Calculated properties

[r2SCAN with HSE06's shift] S0.48Si0.24Ge0.22Te0.06 glass (remark: a learned potential made the glass; this method failed a lab check: Tauc gap, between like materials): calculated band gap energy by the Tauc method = 1.452 eV
[r2SCAN with HSE06's shift] amorphous Hf53La24Ta16Ti7 oxide (remark: a learned potential made the glass): calculated band gap energy by the Tauc method = 4.702 eV, n (λ = 633 nm) = 2.089
[r2SCAN with HSE06's shift] amorphous B41Zn30Si29 oxide (remark: a learned potential made the glass): calculated band gap energy by the Tauc method = 4.912 eV, n (λ = 633 nm) = 1.593
[r2SCAN with HSE06's shift] Nb0.72Ti0.12Bi0.09Zr0.07Ox glass (remark: a learned potential made the glass): calculated band gap energy by the Tauc method = 4.202 eV, n (λ = 633 nm) = 2.189
[r2SCAN with HSE06's shift] amorphous Si47Te53 (remark: a learned potential made the glass; this method failed a lab check: Tauc gap, between like materials): calculated band gap energy by the Tauc method = 1.186 eV
[r2SCAN with HSE06's shift] Ta0.55Ge0.4Zn0.05Ox glass (remark: a learned potential made the glass): calculated band gap energy by the Tauc method = 4.878 eV, n (λ = 633 nm) = 1.922
[r2SCAN with HSE06's shift] amorphous Sb24Ge6Se70 (remark: a learned potential made the glass; this method failed a lab check: Tauc gap, between like materials): calculated band gap energy by the Tauc method = 1.390 eV
[r2SCAN with HSE06's shift] Te0.52As0.28Se0.14Sb0.06 glass (remark: a learned potential made the glass; this method failed a lab check: Tauc gap, between like materials): calculated band gap energy by the Tauc method = 0.918 eV
[r2SCAN with HSE06's shift] S0.59Ge0.41 glass (remark: a learned potential made the glass; this method failed a lab check: Tauc gap, between like materials): calculated band gap energy by the Tauc method = 1.755 eV
[r2SCAN with HSE06's shift] yttrium hafnium zirconium oxynitride glass (Y0.67Hf0.26Zr0.07O0.764N0.6) (remark: a learned potential made the glass): calculated band gap energy by the Tauc method = 3.200 eV, n (λ = 633 nm) = 2.331
[r2SCAN with HSE06's shift] Ge0.31Te0.24Sb0.23Se0.22 glass (remark: a learned potential made the glass; this method failed a lab check: Tauc gap, between like materials): calculated band gap energy by the Tauc method = 0.556 eV
[r2SCAN with HSE06's shift] Se0.67Si0.2As0.13 glass (remark: a learned potential made the glass; this method failed a lab check: Tauc gap, between like materials): calculated band gap energy by the Tauc method = 2.035 eV
[r2SCAN with HSE06's shift] B0.37Al0.29Ca0.23Na0.11Ox glass (remark: a learned potential made the glass): calculated band gap energy by the Tauc method = 6.080 eV, n (λ = 633 nm) = 1.599
[r2SCAN with HSE06's shift] amorphous Zr74Si26 oxide (remark: a learned potential made the glass): calculated band gap energy by the Tauc method = 5.299 eV, n (λ = 633 nm) = 2.006
[r2SCAN with HSE06's shift] Ta0.88Hf0.12Ox glass (remark: a learned potential made the glass): calculated band gap energy by the Tauc method = 4.666 eV, n (λ = 633 nm) = 2.101
[r2SCAN with HSE06's shift] aluminum calcium silicon oxynitride glass (Al0.66Ca0.2Si0.14O1.125N0.23) (remark: a learned potential made the glass): calculated band gap energy by the Tauc method = 5.030 eV, n (λ = 633 nm) = 1.734